Simulation summary

## Ga4P2SbAs (Pm, no. 6)
MACE-MPA-0 (machine-learned potential) results
bulk modulus: 68 GPa

## Tl2ZnSnSe4 (I-42m)
GGA-PBEsol results
bulk modulus: 31 GPa

## SrIr2Si2 (P4/nmm, no. 129)
MACE-MPA-0 (machine-learned potential) results
bulk modulus: 111 GPa

## SrPbCuO2F2 (Cmcm, no. 63)
SevenNet-l3i5 (machine-learned potential) results
bulk modulus: 91 GPa

## Hf5NbFe4 (P4/mmm)
GGA-PBEsol results
bulk modulus: 175 GPa

## Ir2CoAl4 (R-3m)
GGA-PBEsol results
bulk modulus: 183 GPa

## ScTiCo2 (Fm-3m)
MACE-MPA-0 (machine-learned potential) results
bulk modulus: 150 GPa

## Co5Al3 (Cmmm, no. 65)
EAM (force field) results
bulk modulus: 133 GPa